Simulation summary

Ba2NiThO6 (Fm-3m) (compare: mixture) was studied in LDA against the same mixture, where its formation energy with respect to competing phases (LDA) equals 43 meV atom⁻¹.